First-principles data

CaLa2Zn (P4mm), (110) surface, 12.9 Å film; DFT (r2SCAN); mean nearest-neighbour distance: 3.160 Å; z_max − z_min of the slab's atomic positions: 10.51 Å; smallest interatomic separation: 3.048 Å
Mn₂Ir, thin (010)-oriented layer, ca. 7 Å thick, outermost iridium exchanged for platinum; DFT-PBEsol (remark: doubtful); mean nearest-neighbour distance: 2.469 Å; out-of-plane distance between the outermost atoms: 5.973 Å; substituent–host NN distance in the slab: 2.526 Å
SrAgCu₂(112̄0) surface (R3m), 8.6 Å thick film; DFT (r2SCAN); mean nearest-neighbour distance: 2.646 Å; z_max − z_min of the slab's atomic positions: 6.580 Å; smallest interatomic separation: 2.424 Å
HfPdAs(101̄0) surface (P6̄2m), 23.0 Å thick film; DFT (r2SCAN); mean nearest-neighbour distance: 2.582 Å; z_max − z_min of the slab's atomic positions: 21.68 Å; smallest interatomic separation: 2.458 Å